Calculated properties

alpha-cristobalite SiO2 (101) surface carrying 4.9 × 10¹⁴ single silanols/cm², band of the O-H stretch of OH bonded to Si (one mode per cell) at the reacting site before the step Ga-O-H* + HfCl4 → Ga-O-HfCl3* + HCl (earlier: GaMe3 binds at O-H and loses Me as CH4, then H2O replaces the grafted group's Me with OH, releasing CH4 (twice)), 1.6 nm² per periodic cell by DFT (PBEsol) (remark: not checked against measurements; another conformer than in r2SCAN+rVV10) -> surface-normal component of the infrared intensity per cell 0.8 km/mol